Calculations on S_i diffusion in Ta2N [P-31m] (resting state: S_N + kicked-out N) with PBEsol on rescaled r2SCAN geometries (remark: not checked against measurements; the lowest interstitial has a host atom off its site, which may take a high barrier to reach; in the undisturbed crystal it would dissolve less, bind to vacancies more strongly and perhaps move faster; reaching this path from the most stable site may cost more) yield a migration energy Em within the (001) plane excluding ZPE of 1.92 eV and an activation energy for migration in the (001) plane including r2SCAN zero-point energy of 1.89 eV.
With PBEsol on rescaled r2SCAN geometries, we obtain for C_i diffusion in Ti2AlN [P63/mmc] (resting state: C_N + kicked-out N) (remark: not checked against measurements; the lowest interstitial has a host atom off its site, which may take a high barrier to reach; in the undisturbed crystal it would dissolve less, bind to vacancies more strongly and perhaps move faster; reaching this path from the most stable site may cost more) a migration energy Em within the (001) plane excluding ZPE of 1.80 eV and an activation energy for migration in the (001) plane including r2SCAN zero-point energy of 1.74 eV.
With PBEsol on rescaled r2SCAN geometries, we obtain for B_i diffusion in V2AlC [P63/mmc] (remark: not checked against measurements) a migration energy Em within the (001) plane excluding ZPE of 0.79 eV and an activation energy for migration in the (001) plane including r2SCAN zero-point energy of 0.77 eV.
With r2SCAN, we obtain for Ar_i diffusion in Ti2AlC [P63/mmc] (the diffusing argon pushes a host aluminum atom off its site and takes its place along the way) (remark: not checked against measurements; one hop wasn't confirmed by a DFT saddle, so a barrier may be higher; a lower path may have been missed) a migration energy Em within the (001) plane excluding ZPE of 0.61 eV and a ZPE-corrected diffusion barrier in the (001) plane of 0.59 eV.
With r2SCAN+rVV10 on rescaled r2SCAN geometries, we obtain for Cl migration by the interstitial mechanism in Ni2Al3 [P-3m1] (remark: not checked against measurements; the lowest interstitial has a host atom off its site, which may take a high barrier to reach; in the undisturbed crystal it would dissolve less, bind to vacancies much more strongly and perhaps move faster; one hop wasn't confirmed by a DFT saddle, so a barrier may be higher; reaching this path from the most stable site may cost more) a migration energy Em within the (001) plane excluding ZPE of 1.10 eV and an activation energy for migration in the (001) plane including r2SCAN zero-point energy of 1.08 eV.
With r2SCAN, we obtain for Ar_i diffusion in Ru2Al3 [I4/mmm] (remark: not checked against measurements; the small cell strains the interstitial, raising its energy; the small cell strains the saddle, raising its energy; a lower path may have been missed) a migration energy Em within the (001) plane excluding ZPE of 0.73 eV and a ZPE-corrected diffusion barrier in the (001) plane of 0.73 eV.
Calculations on Cl_i diffusion in WSi2 [I4/mmm] with RPBE on rescaled r2SCAN geometries (remark: not checked against measurements) yield a migration energy Em within the (001) plane excluding ZPE of 1.61 eV and an activation energy for migration in the (001) plane including r2SCAN zero-point energy of 1.59 eV.
Calculations on Cl migration by the interstitial mechanism in TiAlN2 [I41/amd] (at rest Cl takes a site of N and pushes that atom out) with PBEsol on rescaled r2SCAN geometries (remark: not checked against measurements; the small cell strains the interstitial, raising its energy; the small cell strains the saddle, raising its energy; a lower path may have been missed; by separate channels that join only at a higher energy) yield a migration energy Em within the (001) plane excluding ZPE of 3.60 eV and an activation energy for migration in the (001) plane including r2SCAN zero-point energy of 3.59 eV.